{"compound": "BaCaFeF7", "space_group": "P2/c, #13", "system": "(111) slab, F-terminated, with 3 F beneath, from the bulk band edges", "method": "HSE06 hybrid DFT", "E_vac − E_VBM [eV]": 9.3}
{"compound": "InSe3", "space_group": "P1, #1", "system": "sulfur incorporated on the selenium sublattice (S_Se), site 1a at 0.56 0.9 0.86", "method": "r²SCAN+rVV10 with HSE06 band edges", "remark": "further charges may be stable", "(+1/0) level relative to the valence band maximum [eV]": 0.08, "donor ionization energy (+1/0) [eV]": 1.32, "(0/-2) level relative to the valence band maximum [eV]": 1.39, "(0/-2) level's depth below the conduction band minimum [eV]": 0.01}
{"compound": "TiGe2O6", "space_group": "C2/c, #15", "system": "titanium self-interstitial (Ti_i)", "method": "r²SCAN with HSE06 band edges", "remark": "further charges may be stable", "zero-phonon energy for electron capture at a centre of charge +4 [eV]": 3.03, "reorganization energy for electron capture by the q = +4 defect [eV]": 0.83, "⟨ħω⟩ (e⁻ capture, initial q = +4) [meV]": 66, "Huang–Rhys factor (lower bound) for electron capture in the +4 charge state": 12.7, "classical ΔEb for nonradiative electron capture at charge +4 [eV]": 1.44, "emission peak energy for radiative electron capture in charge state +4 [eV]": 2.19}
{"compound": "Ag2AlBS4", "space_group": "I-4, #82", "system": "boron vacancy defect (Vac_B)", "method": "r²SCAN with HSE06 band edges", "remark": "further charges may be stable", "(-2/-3) level relative to the valence band maximum [eV]": 1.78, "(-2/-3) level's depth below the conduction band minimum [eV]": 1.45}